DFT results

Formula & System & Functional & Remark & ¹¹⁵In isotropic hyperfine coupling constant [MHz] & ¹¹⁵In hyperfine coupling tensor principal component (smallest in magnitude) [MHz] & A$_{mid}$(¹¹⁵In) (hyperfine principal value of intermediate magnitude) [MHz] & ¹¹⁵In HFCC (largest-magnitude principal component) [MHz] \\
\hline
amorphous In-Ga-Zn-O (In:Ga:Zn = 1:2:1) & In atom (neighbours O at 2.07, 2.09, 2.12 and 2.23 Å; nearest metal Ga at 2.87 Å; 1.93 Å from the defect) at an O vacancy (charge +1; the missing O was bonded to 1 In, 2 Ga and 1 Zn; nearest metals Ga at 1.8 Å, In at 1.9 Å, Ga at 2.1 Å, Zn at 2.5 Å and Zn at 3.5 Å) & LAK on r²SCAN geometries & not checked against measurements; a learned potential made the glass; the isotropic part lacks core polarization; this form is never the stable one in HSE06 & 1105 & 1021 & 1028 & 1267 \\
a-InGaZnO$_{4}$ & In atom (neighbours O at 2.10, 2.11, 2.14 and 2.14 Å; nearest metal In at 2.93 Å; 1.91 Å from the defect) at an O vacancy (charge +1; the missing O was bonded to 2 In and 1 Zn; nearest metals In at 1.9 Å, In at 1.9 Å, Zn at 2.9 Å, Zn at 3.4 Å and Ga at 3.6 Å) & HSE06 on r²SCAN geometries & not checked against measurements; a learned potential made the glass; this method's Ga and In couplings were 30 to 70% too small in two measured radicals; the isotropic part lacks core polarization; this form is never the stable one in HSE06 & 1199 & 1106 & 1109 & 1382 \\
amorphous In-Ga-Zn-O (In:Ga:Zn = 1:3:2) & In atom (neighbours O at 2.08, 2.13 and 2.13 Å; nearest metal Ga at 3.01 Å; 1.65 Å from the defect) with the most spin in its sphere at an O vacancy (charge +1; the missing O was bonded to 2 In, 1 Ga and 1 Zn; nearest metals In at 1.7 Å, Ga at 1.8 Å, Zn at 2.6 Å, In at 2.6 Å and Ga at 3.7 Å) & DFT (r2SCAN) & not checked against measurements; a learned potential made the glass; this method's Ga and In couplings were 30 to 70% too small in two measured radicals; the isotropic part lacks core polarization; this form is never the stable one in HSE06 & 2973 & 2879 & 2886 & 3154 \\
amorphous In-Ga-Zn oxide (In:Ga:Zn = 5:1:3) & In atom (neighbours O at 2.03, 2.07, 2.17, 2.23 and 2.25 Å; nearest metal In at 3.01 Å; 2.63 Å from the defect) at an O vacancy (charge +1; the missing O was bonded to 4 In; nearest metals In at 2.0 Å, In at 2.4 Å, In at 2.6 Å, In at 2.6 Å and Zn at 3.3 Å) & HSE06 on r²SCAN geometries & not checked against measurements; a learned potential made the glass; it may ionize in a larger cell; this method's Ga and In couplings were 30 to 70% too small in two measured radicals; the isotropic part lacks core polarization & 97.0 & 85.0 & 88.0 & 116 \\